First-principles data

AlRhRuNb, (110)-oriented film, about 8 Å thick; HSEsol; work function 4.54 eV
(110)-oriented NiPd2Co2 surface [I4mm], 7.4 Å film; r²SCAN; work function 4.69 eV
(100)-oriented Pd3Ca2Sb2 surface [C2/m], 9.9 Å film; MS-PBEl; work function 3.52 eV
CaP3 (calcium triphosphide), (110)-oriented film, about 11 Å thick; GGA-PBEsol; work function 3.96 eV